Formula & Space group & Functional & Volume [A^3/atom] \\
\hline
Ga3Ag2Mg3 & #63 & r²SCAN & 18.9 \\